First-principles data

amorphous Nb2O5, reaction Nb-O + HCl → Nb-Cl + H-O of one molecule with one Nb-O bond, at one 2.09 Å bond picked for a low transition state, with the attacked Nb bonded to 5 O, and the leaving O to 2 Nb at an angle of 127° to the bond, in the product; r2SCAN+rVV10 (remark: a learned potential made the glass; other bonds change too; the molecule falls apart with no barrier; the attacked bond doesn't fully break); atoms-in-molecules (AIM) charge on the Nb undergoing attack 2.81 e; net Bader charge on the departing O -1.25 e; q_Bader(Cl of the molecule) -0.66 e; Bader charge of the transferred hydrogen 0.64 e